{"formula": "V-doped 2H-WS₂ (P63/mmc, 12.5% of W sites substituted, 2.3×10²¹ cm⁻³)", "case": "layered bulk, neutral dopants in a periodic supercell, undoped r2SCAN+rVV10 lattice parameters, without SOC", "xc": "TASK on r2SCAN+rVV10 geometries", "remark": "not checked against measurements", "mean energy of the majority-spin V d level in the conduction band (above the valence band edge) [eV]": 1.81, "bottom of the majority-spin V d level in the conduction band (above the valence band edge) [eV]": 1.07, "top of the majority-spin V d level in the conduction band (above the valence band edge) [eV]": 2.81, "filling of the majority-spin V d level in the conduction band [%]": 0.0, "share on V of the majority-spin V d level in the conduction band [%]": 48}